At the r2SCAN meta-GGA level, an H atom (neighbours Zn at 1.71 Å (which has 3 O), In at 1.80 Å (5 O); nearest O at 2.66 and 2.69 Å) at interstitial H (charge -1; as H on metal; nearest metals Zn at 1.7 Å, In at 1.8 Å, Zn at 2.9 Å, Ga at 3.2 Å and In at 3.4 Å) in amorphous InGaZnO₄ generated with a cooling rate of 270 K/ps (remark: such values missed their lab check, which had only other elements; a learned potential made the glass; usually not the lowest form at this charge; includes a lasting rearrangement of the glass) shows a quadrupole coupling C_Q of ²H of 0.088 MHz and a field-gradient asymmetry η of 0.01.